First-principles data

MnLiKO3 [C2/m, monoclinic] was studied in r2SCAN+U, where its density equals 3.20 g/cm³.
IrTl2NaF6 [Fm-3m, cubic] was studied in DFT-r2SCAN, where its density equals 7.93 g/cm³, its energy above competing phases equals -16 meV/atom and its cohesive energy equals 3.84 eV/atom.
Within DFT-PBE, Al3U2C4 [P63/mmc, hexagonal] is found to have a density of 8.58 g/cm³, an energy above competing phases of 5 meV/atom, a cohesive energy of 6.21 eV/atom and a states at Fermi level of 1.07 per eV per atom.
Cu2NaRbO4 [P21/m, monoclinic] was studied in r2SCAN+rVV10, where its density equals 3.93 g/cm³, its energy above competing phases equals 49 meV/atom and its cohesive energy equals 3.83 eV/atom.
Within DFT-r2SCAN, RhCaSb [P213, cubic] is found to have a density of 5.80 g/cm³, an energy above competing phases of 152 meV/atom, a cohesive energy of 4.11 eV/atom and a states at Fermi level of 0.30 per eV per atom.
GaPdTh [P-62m, hexagonal] was studied in DFT-r2SCAN, where its density equals 10.70 g/cm³, its energy above competing phases equals -24 meV/atom, its cohesive energy equals 5.15 eV/atom and its states at Fermi level equals 0.44 per eV per atom.
Within r2SCAN+U+rVV10, Mn2O3(OH) [P21] is found to have a density of 4.78 g/cm³, an energy above competing phases of 33 meV/atom and a states at Fermi level of 0.15 per eV per atom.
Within r2SCAN+D4, BiAgP2S6 [P-1, triclinic] is found to have a density of 4.30 g/cm³ and an energy above competing phases of -25 meV/atom.
CrFeBi2O6 [Pc, monoclinic] was studied in r2SCAN+U, where its density equals 8.43 g/cm³ and its energy above competing phases equals 16 meV/atom.
Within DFT-r2SCAN, RuSF3 [Cc, monoclinic] is found to have a density of 4.26 g/cm³, an energy above competing phases of 188 meV/atom and a cohesive energy of 3.80 eV/atom.
Within DFT-PBE, LaCu2O4 [C2/c] is found to have a density of 6.33 g/cm³, an energy above competing phases of -12 meV/atom, a cohesive energy of 5.02 eV/atom and a states at Fermi level of 0.14 per eV per atom.
CeSr2O4 [Pbam, orthorhombic] was studied in r2SCAN+U, where its density equals 5.50 g/cm³ and its energy above competing phases equals -36 meV/atom.
IrNiW [P21/m, monoclinic] was studied in DFT-r2SCAN, where its density equals 17.84 g/cm³, its cohesive energy equals 6.68 eV/atom and its states at Fermi level equals 0.88 per eV per atom.
Within DFT-r2SCAN, Li2CuBN2 [P-3m1] is found to have a density of 2.76 g/cm³ and a cohesive energy of 4.42 eV/atom.
CrSbTe [P213, cubic] was studied in DFT-PBE, where its density equals 6.80 g/cm³, its energy above competing phases equals 51 meV/atom and its cohesive energy equals 3.13 eV/atom.
Sn2Ta [Fddd, orthorhombic] was studied in DFT-PBE, where its density equals 10.18 g/cm³, its energy above competing phases equals 1 meV/atom, its cohesive energy equals 4.84 eV/atom and its states at Fermi level equals 0.56 per eV per atom.